DFT results

crystal, space group, method, result
Ag3Cl3F, Cmcm, r2SCAN+rVV10, dNN(Ag–F) 2.17 Å; dNN(Ag–Cl) 2.57 Å
LaScAg2, P4/mmm, r2SCAN, dNN(Sc–Ag) 2.92 Å; dNN(La–Ag) 3.35 Å
NbCoNi2, P4/mmm, r2SCAN, dNN(Nb–Co) 2.52 Å; Ni–Ni nearest-neighbor distance 2.52 Å
Ra2AgCl6, P2_1/c, r2SCAN+rVV10, dNN(Ag–Cl) 2.46 Å; dNN(Ra–Cl) 3.18 Å
HfNiSb, F-43m, r2SCAN, dNN(Hf–Ni) 2.63 Å; dNN(Ni–Sb) 2.63 Å
U2Re2C3, C2/m, r2SCAN, dNN(Re–C) 2.06 Å; dNN(U–C) 2.47 Å
Ru2HfGa, P4/mmm, r2SCAN, dNN(Ru–Ga) 2.65 Å; dNN(Ru–Hf) 2.76 Å
Ba5Sr2Nb3O15, I4, r2SCAN, dNN(Nb–O) 1.85 Å; dNN(Sr–O) 2.43 Å; dNN(Ba–O) 2.68 Å
C12H12CdCl2N2, C2/c, r2SCAN+rVV10, dNN(H–C) 1.08 Å; dNN(N–C) 1.33 Å; C–C nearest-neighbor distance 1.38 Å; dNN(N–Cd) 2.36 Å; dNN(Cd–Cl) 2.56 Å
BaYAlSe4, P2_1/m, r2SCAN+rVV10, dNN(Al–Se) 2.33 Å; dNN(Y–Se) 2.85 Å; dNN(Ba–Se) 3.11 Å
C16H28N2O4, P-1, r2SCAN+rVV10, dNN(H–O) 1.02 Å; dNN(C–H) 1.08 Å; dNN(C–O) 1.36 Å; dNN(C–N) 1.46 Å
Th2Mn2Si2C, C2/m, r2SCAN, dNN(Mn–C) 1.92 Å; dNN(Mn–Si) 2.48 Å; dNN(Th–C) 2.67 Å
La2CoPtGe4, Amm2, r2SCAN, dNN(Co–Ge) 2.34 Å; dNN(Pt–Ge) 2.46 Å; dNN(La–Ge) 3.18 Å
La5Sn2Ge2, Cmce, r2SCAN, Ge–Ge nearest-neighbor distance 2.77 Å; dNN(La–Ge) 3.28 Å; dNN(La–Sn) 3.30 Å
SrIrPtGa2, P4/nmm, r2SCAN, dNN(Ir–Ga) 2.49 Å; dNN(Pt–Ga) 2.54 Å; dNN(Sr–Ir) 3.27 Å
Ca6N3H2Br, P-3m1, r2SCAN, dNN(Ca–N) 2.42 Å; dNN(Ca–H) 2.66 Å; dNN(Ca–Br) 3.06 Å
BiCd(BF4)F6, P2_1/c, r2SCAN, dNN(B–F) 1.40 Å; dNN(Bi–F) 1.97 Å; dNN(Cd–F) 2.27 Å
HfZrFeCo, F-43m, r2SCAN, dNN(Hf–Co) 2.75 Å; dNN(Zr–Fe) 2.75 Å
CuTeCl6, C2, r2SCAN+rVV10, dNN(Cu–Cl) 2.20 Å; dNN(Te–Cl) 2.36 Å
La5Ni5Cu2, C2/m, r2SCAN, dNN(Ni–Cu) 2.47 Å; Ni–Ni nearest-neighbor distance 2.54 Å; dNN(La–Ni) 2.84 Å
Ca2(Cl2)(SO4)2, C2/m, r2SCAN, dNN(S–O) 1.46 Å; Cl–Cl nearest-neighbor distance 1.98 Å; dNN(Ca–O) 2.26 Å
MgRuPtGa, F-43m, r2SCAN, dNN(Mg–Ru) 2.64 Å; dNN(Pt–Ga) 2.64 Å; dNN(Ru–Ga) 2.64 Å
Ba4TiIr2O10, Cmc2_1, r2SCAN, dNN(Ti–O) 1.79 Å; dNN(Ir–O) 1.95 Å; dNN(Ba–O) 2.61 Å
La2YGe2, P4/mbm, r2SCAN, dNN(Y–Ge) 3.04 Å; dNN(La–Ge) 3.08 Å